PET-OMat-S (machine-learned potential) gives Cu₄Ta₅Ge₄ (I4/m) a bulk modulus of 176 GPa.